Computed values

Q: What does r2SCAN on HSE06 geometries give for a niobium-for-zirconium substitution adjacent to a carbon-for-oxygen substitution in m-ZrO2 (charge 0, spin 1/2, on the O site with 4 Zr at a mean 2.21 Å, about C1 symmetry, nucleus: Nb with 6 O at 1.94 to 2.33 Å and 1 C at 2.01 Å, part of the defect, 2.01 Å from the atom with the most spin) (remark: not checked against measurements; this charge is never the stable one)?
A: The ⁹³Nb quadrupolar coupling constant (CQ) is 92.5 MHz.